Calculated properties

Sn2Se3 in Cc
functional: M05-2X
calculated widest DOS gap near the Fermi level E_F: 3.601 eV
calculated HOMO-LUMO energy gap ΔE_HL: 3.601 eV